When Ir3Au (No. 123) is calculated with PET-OMat-S (machine-learned potential), the polycrystalline shear modulus in the Voigt-Reuss-Hill approximation is 104.5 GPa, the aggregate Young's modulus Y (VRH) is 275.5 GPa, the structural energy difference relative to the I4/mmm form is -135.6 meV atom⁻¹, the Poisson's ratio (Voigt–Reuss–Hill average) is 0.319, the longitudinal wave velocity of the polycrystalline aggregate is 4.329 km/s and the transverse sound velocity vt of the polycrystalline aggregate is 2.233 km/s.
When Cr3Al2B2 (No. 65) is calculated with PET-OMat-S (machine-learned potential) (remark: not the ground state), the polycrystalline shear modulus in the Voigt-Reuss-Hill approximation is 123.7 GPa, the aggregate Young's modulus Y (VRH) is 303.8 GPa, the Poisson's ratio (Voigt–Reuss–Hill average) is 0.228, the longitudinal wave velocity of the polycrystalline aggregate is 8.288 km/s, the transverse sound velocity vt of the polycrystalline aggregate is 4.919 km/s and the θD from the mean sound velocity is 734.9 K.
We ran MACE-MPA-0 (machine-learned potential) on Zn7InN2 (No. 123) and found that its polycrystalline shear modulus in the Voigt-Reuss-Hill approximation is 8.74 GPa, its aggregate Young's modulus Y (VRH) is 25.25 GPa, its elastic constant C11 is 91.74 GPa, its elastic constant C12 is 79.37 GPa, its elastic constant C13 is 59.13 GPa and its elastic constant C33 is 109.2 GPa.
When CrFe5In2 (No. 139) is calculated with PET-OMat-S (machine-learned potential), the polycrystalline shear modulus in the Voigt-Reuss-Hill approximation is 36.86 GPa, the aggregate Young's modulus Y (VRH) is 98.26 GPa, the elastic constant C11 is 184.4 GPa, the elastic constant C12 is 21.34 GPa, the elastic constant C13 is 80.63 GPa and the elastic constant C33 is 151.3 GPa.
We ran PET-MAD-S 1.6 (machine-learned potential) on LuCuHgAs2 (No. 156) and found that its polycrystalline shear modulus in the Voigt-Reuss-Hill approximation is 28.44 GPa, its aggregate Young's modulus Y (VRH) is 74.57 GPa, its elastic constant C11 is 114.8 GPa, its elastic constant C12 is 41.57 GPa, its elastic constant C13 is 45.57 GPa and its elastic constant C33 is 98.11 GPa.
When Ta2RuSi2 (No. 127) is calculated with DFT-r2SCAN, the polycrystalline shear modulus in the Voigt-Reuss-Hill approximation is 135.1 GPa, the aggregate Young's modulus Y (VRH) is 339.8 GPa, the elastic constant C11 is 429.4 GPa, the elastic constant C12 is 169.6 GPa, the elastic constant C13 is 144.2 GPa and the elastic constant C33 is 346.7 GPa.
When Ni3Ag2Cu2 (No. 12) is calculated with MACE-MPA-0 (machine-learned potential), the polycrystalline shear modulus in the Voigt-Reuss-Hill approximation is 38.36 GPa, the aggregate Young's modulus Y (VRH) is 104.1 GPa, the Poisson's ratio (Voigt–Reuss–Hill average) is 0.356, the longitudinal wave velocity of the polycrystalline aggregate is 4.319 km/s, the transverse sound velocity vt of the polycrystalline aggregate is 2.040 km/s and the θD from the mean sound velocity is 288.1 K.
When ordered Sr0.5Ca0.5YO4 (No. 8) is calculated with MACE-MPA-0 (machine-learned potential), the polycrystalline shear modulus in the Voigt-Reuss-Hill approximation is 32.01 GPa, the aggregate Young's modulus Y (VRH) is 85.30 GPa, the Poisson's ratio (Voigt–Reuss–Hill average) is 0.333, the longitudinal wave velocity of the polycrystalline aggregate is 5.606 km/s, the transverse sound velocity vt of the polycrystalline aggregate is 2.808 km/s and the θD from the mean sound velocity is 382.1 K.
When MgCu2SiSSe3 (Cm) is calculated with PET-MAD-S 1.6 (machine-learned potential), the polycrystalline shear modulus in the Voigt-Reuss-Hill approximation is 24.92 GPa, the aggregate Young's modulus Y (VRH) is 66.42 GPa, the Poisson's ratio (Voigt–Reuss–Hill average) is 0.332, the longitudinal wave velocity of the polycrystalline aggregate is 4.739 km/s, the transverse sound velocity vt of the polycrystalline aggregate is 2.375 km/s and the θD from the mean sound velocity is 287.2 K.
We ran PET-OMat-S (machine-learned potential) on PtFe6Ni7 (P4/mmm) and found that its polycrystalline shear modulus in the Voigt-Reuss-Hill approximation is 83.19 GPa, its aggregate Young's modulus Y (VRH) is 216.9 GPa, its elastic constant C11 is 335.4 GPa, its elastic constant C12 is 58.51 GPa, its elastic constant C13 is 151.2 GPa and its elastic constant C33 is 267.6 GPa.
When BaMg2LaNi (P4/mmm) is calculated with SevenNet-l3i5 (machine-learned potential), the polycrystalline shear modulus in the Voigt-Reuss-Hill approximation is 11.65 GPa, the aggregate Young's modulus Y (VRH) is 31.22 GPa, the elastic constant C11 is 51.46 GPa, the elastic constant C12 is 13.62 GPa, the elastic constant C13 is 20.90 GPa and the elastic constant C33 is 94.29 GPa.
When C6H4BrNO (No. 4) is calculated with rVV10, the polycrystalline shear modulus in the Voigt-Reuss-Hill approximation is 4.17 GPa, the aggregate Young's modulus Y (VRH) is 11.07 GPa and the Poisson's ratio (Voigt–Reuss–Hill average) is 0.328.
We ran SevenNet-l3i5 (machine-learned potential) on Mn5Co6Cd (Cmmm) and found that its polycrystalline shear modulus in the Voigt-Reuss-Hill approximation is 53.84 GPa, its aggregate Young's modulus Y (VRH) is 138.9 GPa, its Poisson's ratio (Voigt–Reuss–Hill average) is 0.290, its longitudinal wave velocity of the polycrystalline aggregate is 4.716 km/s, its transverse sound velocity vt of the polycrystalline aggregate is 2.565 km/s and its θD from the mean sound velocity is 366.8 K.
We ran SevenNet-0 (machine-learned potential) on Ce3ZnN (No. 123) (constrained to the La3ZnN lattice) and found that its polycrystalline shear modulus in the Voigt-Reuss-Hill approximation is 14.84 GPa, its aggregate Young's modulus Y (VRH) is 37.72 GPa, its elastic constant C11 is 48.05 GPa, its elastic constant C12 is 11.36 GPa, its elastic constant C13 is 23.34 GPa and its elastic constant C33 is 35.24 GPa.
When Ba6NiAu (No. 163) is calculated with PET-OMat-S (machine-learned potential), the polycrystalline shear modulus in the Voigt-Reuss-Hill approximation is 6.82 GPa, the aggregate Young's modulus Y (VRH) is 17.01 GPa, the elastic constant C11 is 20.31 GPa, the elastic constant C12 is 7.56 GPa, the elastic constant C13 is 5.73 GPa and the elastic constant C33 is 22.41 GPa.
We ran MACE-MPA-0 (machine-learned potential) on La2RhIn4Pb2 (No. 139) (constrained to the La2RhIn4Ge2 lattice) and found that its polycrystalline shear modulus in the Voigt-Reuss-Hill approximation is 19.47 GPa, its aggregate Young's modulus Y (VRH) is 54.89 GPa, its elastic constant C11 is 149.1 GPa, its elastic constant C12 is 81.27 GPa, its elastic constant C13 is 68.63 GPa and its elastic constant C33 is 174.9 GPa.
When InGa2Al3Sb6 (No. 146) is calculated with DFT-PBEsol, the polycrystalline shear modulus in the Voigt-Reuss-Hill approximation is 27.37 GPa, the aggregate Young's modulus Y (VRH) is 69.67 GPa, the elastic constant C11 is 91.75 GPa, the elastic constant C12 is 35.17 GPa and the elastic constant C13 is 24.95 GPa.
We ran Stillinger-Weber (force field) on ordered Hg0.25Zn0.75Se0.25Te0.75 (No. 38) and found that its polycrystalline shear modulus in the Voigt-Reuss-Hill approximation is 23.75 GPa, its aggregate Young's modulus Y (VRH) is 63.34 GPa, its Poisson's ratio (Voigt–Reuss–Hill average) is 0.334, its longitudinal wave velocity of the polycrystalline aggregate is 3.869 km/s, its transverse sound velocity vt of the polycrystalline aggregate is 1.934 km/s and its θD from the mean sound velocity is 212.6 K.
We ran PET-OMat-S (machine-learned potential) on Ti3Ta2AlC2 (No. 156) and found that its polycrystalline shear modulus in the Voigt-Reuss-Hill approximation is 73.00 GPa, its aggregate Young's modulus Y (VRH) is 188.1 GPa, its elastic constant C11 is 274.6 GPa, its elastic constant C12 is 111.5 GPa, its elastic constant C13 is 73.33 GPa and its elastic constant C33 is 268.4 GPa.
We ran AM05 on K2YBiS4 (No. 10) and found that its polycrystalline shear modulus in the Voigt-Reuss-Hill approximation is 26.14 GPa, its aggregate Young's modulus Y (VRH) is 64.90 GPa, its Poisson's ratio (Voigt–Reuss–Hill average) is 0.241, its longitudinal wave velocity of the polycrystalline aggregate is 4.405 km/s and its transverse sound velocity vt of the polycrystalline aggregate is 2.573 km/s.
When Ta2S5 (No. 15) is calculated with MACE-MPA-0 (machine-learned potential), the polycrystalline shear modulus in the Voigt-Reuss-Hill approximation is 22.19 GPa, the aggregate Young's modulus Y (VRH) is 55.43 GPa, the Poisson's ratio (Voigt–Reuss–Hill average) is 0.249, the longitudinal wave velocity of the polycrystalline aggregate is 3.425 km/s, the transverse sound velocity vt of the polycrystalline aggregate is 1.980 km/s and the θD from the mean sound velocity is 233.9 K.
When Al6Se5S (No. 156) is calculated with rev-vdW-DF2, the polycrystalline shear modulus in the Voigt-Reuss-Hill approximation is 18.54 GPa, the aggregate Young's modulus Y (VRH) is 46.34 GPa, the elastic constant C11 is 94.46 GPa, the elastic constant C12 is 25.03 GPa and the elastic constant C13 is 10.36 GPa.
We ran PET-OMat-S (machine-learned potential) on ZrTa5Si4 (P4/m) and found that its polycrystalline shear modulus in the Voigt-Reuss-Hill approximation is 110.2 GPa, its aggregate Young's modulus Y (VRH) is 277.6 GPa, its elastic constant C11 is 339.7 GPa, its elastic constant C12 is 113.7 GPa, its elastic constant C13 is 131.2 GPa and its elastic constant C33 is 301.4 GPa.
When Pb2Hf7O16 (No. 148) is calculated with SevenNet-0 (machine-learned potential), the polycrystalline shear modulus in the Voigt-Reuss-Hill approximation is 64.55 GPa, the aggregate Young's modulus Y (VRH) is 173.0 GPa, the elastic constant C11 is 253.6 GPa, the elastic constant C12 is 152.6 GPa, the elastic constant C13 is 125.4 GPa and the elastic constant C33 is 307.5 GPa.
When VNi5 (No. 65) is calculated with SevenNet-0 (machine-learned potential), the polycrystalline shear modulus in the Voigt-Reuss-Hill approximation is 63.79 GPa, the aggregate Young's modulus Y (VRH) is 172.5 GPa, the Poisson's ratio (Voigt–Reuss–Hill average) is 0.352, the longitudinal wave velocity of the polycrystalline aggregate is 5.671 km/s, the transverse sound velocity vt of the polycrystalline aggregate is 2.709 km/s and the θD from the mean sound velocity is 408.3 K.
When HgGe3C2 (P3m1) is calculated with PET-MAD-S 1.6 (machine-learned potential), the polycrystalline shear modulus in the Voigt-Reuss-Hill approximation is 41.57 GPa, the aggregate Young's modulus Y (VRH) is 109.6 GPa, the elastic constant C11 is 138.6 GPa, the elastic constant C12 is 66.43 GPa, the elastic constant C13 is 73.74 GPa and the elastic constant C33 is 223.8 GPa.
We ran MACE-MPA-0 (machine-learned potential) on stillwellite-type PbBPO5 and found that its polycrystalline shear modulus in the Voigt-Reuss-Hill approximation is 40.83 GPa, its aggregate Young's modulus Y (VRH) is 105.9 GPa, its elastic constant C11 is 131.3 GPa, its elastic constant C12 is 58.73 GPa, its elastic constant C13 is 53.03 GPa and its elastic constant C33 is 198.4 GPa.
We ran PET-OMat-S (machine-learned potential) on Au15AgSn4 (No. 123) (constrained to the Pd15AgSn4 lattice) and found that its polycrystalline shear modulus in the Voigt-Reuss-Hill approximation is 23.38 GPa, its aggregate Young's modulus Y (VRH) is 67.96 GPa, its elastic constant C11 is 269.3 GPa, its elastic constant C12 is 229.4 GPa, its elastic constant C13 is 232.9 GPa and its elastic constant C33 is 262.2 GPa.
When In4AsSb3 (I222) is calculated with PET-OMat-S (machine-learned potential), the polycrystalline shear modulus in the Voigt-Reuss-Hill approximation is 22.62 GPa, the aggregate Young's modulus Y (VRH) is 58.77 GPa, the Poisson's ratio (Voigt–Reuss–Hill average) is 0.299, the longitudinal wave velocity of the polycrystalline aggregate is 3.383 km/s, the transverse sound velocity vt of the polycrystalline aggregate is 1.811 km/s and the θD from the mean sound velocity is 200.5 K.
We ran DFT-PBEsol on Cs2SiH6 (No. 225) and found that its polycrystalline shear modulus in the Voigt-Reuss-Hill approximation is 9.54 GPa, its aggregate Young's modulus Y (VRH) is 24.56 GPa, its elastic constant C11 is 30.97 GPa, its elastic constant C12 is 13.31 GPa and its elastic constant C44 is 10.05 GPa.
When La3AuO6 (No. 10) is calculated with SevenNet-0+D3(BJ) (machine-learned potential), the polycrystalline shear modulus in the Voigt-Reuss-Hill approximation is 41.93 GPa, the aggregate Young's modulus Y (VRH) is 111.7 GPa, the Poisson's ratio (Voigt–Reuss–Hill average) is 0.332, the longitudinal wave velocity of the polycrystalline aggregate is 4.665 km/s, the transverse sound velocity vt of the polycrystalline aggregate is 2.338 km/s and the θD from the mean sound velocity is 314.1 K.
When InGa5N3As3 (No. 25) is calculated with SevenNet-0 (machine-learned potential), the polycrystalline shear modulus in the Voigt-Reuss-Hill approximation is 23.70 GPa, the aggregate Young's modulus Y (VRH) is 62.61 GPa, the Poisson's ratio (Voigt–Reuss–Hill average) is 0.321, the hardness (Vickers, empirical estimate) is 3.578 GPa, the longitudinal wave velocity of the polycrystalline aggregate is 4.040 km/s and the transverse sound velocity vt of the polycrystalline aggregate is 2.074 km/s.